Simulation summary

WSeTe [Pm]; rVV10; volume per atom: 24.4 Å³/atom